{"compound": "CuGaCl4", "space_group": "Cmmm", "system": "pressurized to 4 GPa", "method": "MS2", "remark": "doubtful", "directional harmonic mean hole mass ⟨1/mh*⟩⁻¹ [mₑ]": 2.219}
{"compound": "ordered Hf0.5Zr0.5Se2", "system": "sheet, in-plane εxx = εyy = +2%", "method": "rSCAN", "directional harmonic mean hole mass ⟨1/mh*⟩⁻¹ [mₑ]": 0.199}
{"compound": "Cs2Pb2Cl3Br3", "space_group": "P4mm", "method": "GGA-PBEsol", "directional harmonic mean hole mass ⟨1/mh*⟩⁻¹ [mₑ]": 0.325}
{"compound": "La5YO9", "space_group": "P3m1", "method": "GGA-PBE", "remark": "doubtful", "directional harmonic mean hole mass ⟨1/mh*⟩⁻¹ [mₑ]": 4.517}
{"compound": "Ba3B2As4", "space_group": "P212121", "method": "r2SCAN meta-GGA", "directional harmonic mean hole mass ⟨1/mh*⟩⁻¹ [mₑ]": 1.690}
{"compound": "AsPSeTe2", "space_group": "R3m", "method": "PBE+D3(BJ)", "remark": "doubtful: the gap is so narrow that the bands may be inverted", "directional harmonic mean hole mass ⟨1/mh*⟩⁻¹ [mₑ]": 0.151}
{"compound": "scandium orthoaluminate (ScAlO3)", "space_group": "R3c", "system": "+1.2% [11-20] uniaxial strain", "method": "GGA-PBE", "directional harmonic mean hole mass ⟨1/mh*⟩⁻¹ [mₑ]": 1.074, "elastic strain energy [meV/atom]": 1.160, "uniaxial tensile stress (negative in compression) [GPa]": 3.294}
{"compound": "HfSnO4", "space_group": "Pmma", "method": "GGA-PBEsol", "directional harmonic mean hole mass ⟨1/mh*⟩⁻¹ [mₑ]": 4.114}
{"compound": "ordered Ga1.5Al0.5O3", "space_group": "R3", "system": "(0001)-plane biaxial strain: +1.5%", "method": "GGA-PBE", "directional harmonic mean hole mass ⟨1/mh*⟩⁻¹ [mₑ]": 1.706, "elastic strain energy [meV/atom]": 5.795, "⟨σ∥⟩ (tension positive) [GPa]": 6.546}
{"compound": "SiCO4", "space_group": "C2221", "system": "pressurized to 10 GPa", "method": "GGA-PBE", "directional harmonic mean hole mass ⟨1/mh*⟩⁻¹ [mₑ]": 1.791}
{"compound": "ordered AlP0.5As0.5", "space_group": "P3m1", "system": "+3% [0001] uniaxial strain", "method": "RPBE", "directional harmonic mean hole mass ⟨1/mh*⟩⁻¹ [mₑ]": 0.331, "elastic strain energy [meV/atom]": 8.189, "uniaxial tensile stress (negative in compression) [GPa]": 3.868}
{"compound": "Cd4BeZnSe2Te4", "space_group": "P3m1", "method": "GGA-PBEsol", "remark": "doubtful: the gap is so narrow that the bands may be inverted", "directional harmonic mean hole mass ⟨1/mh*⟩⁻¹ [mₑ]": 0.178}